Within PBEsol on HSE06 geometries, a N antisite on the Ga site in gallium nitride (charge -1, spin 1/2, about Cs symmetry, nucleus: Ga with 4 N at 1.91 to 1.98 Å, 3.0 Å from the atom with the most spin, mean of 2 alike) (remark: the isotropic part lacks core polarization) is found to have an A_iso(⁶⁹Ga) of 73.9 MHz and a b(⁶⁹Ga) (axial hf term, A∥ = a + 2b) of 4.75 MHz.

Within DD-PBE0 on HSE06 geometries, a Ga-site vacancy in gallium arsenide (charge 0, spin 3/2, about C3v symmetry, nucleus: Ga with 4 As at 2.45 to 2.47 Å, 2.46 Å from the atom with the most spin, mean of 3 alike) (remark: the isotropic part lacks core polarization) is found to have an A_iso(⁶⁹Ga) of -10.3 MHz and a b(⁶⁹Ga) (axial hf term, A∥ = a + 2b) of 2.10 MHz.

Within hybrid DFT (HSE06), Mn substituting for Ga in IGZO (P2/m) (Ga and Zn ordered in rows, charge 0, spin 2, about Cs symmetry, nucleus: Ga with 5 O at 1.90 to 2.08 Å, 3.03 Å from the atom with the most spin) (remark: the isotropic part lacks core polarization) is found to have an A_iso(⁶⁹Ga) of 15.6 MHz and a b(⁶⁹Ga) (axial hf term, A∥ = a + 2b) of 0.98 MHz.

Interstitial N in beta-Ga2O3 (C2/m) (charge 0, spin 1/2, about C1 symmetry, nucleus: Ga with 6 O at 1.90 to 2.07 Å, 2.72 Å from the atom with the most spin) was studied in hybrid DFT (HSE06) (remark: the isotropic part lacks core polarization), where its A_iso(⁶⁹Ga) equals 124 MHz and its b(⁶⁹Ga) (axial hf term, A∥ = a + 2b) equals 7.27 MHz.

Within r²SCAN on HSE06 geometries, a phosphorus–gallium divacancy in gallium phosphide (charge +2, spin 1, about Cs symmetry, nucleus: Ga with 4 P at 2.35 to 2.37 Å, 2.35 Å from the atom with the most spin) (remark: the isotropic part lacks core polarization; in a test radical the isotropic part was over 25% off the all-electron value) is found to have an A_iso(⁶⁹Ga) of -22.7 MHz and a b(⁶⁹Ga) (axial hf term, A∥ = a + 2b) of 0.94 MHz.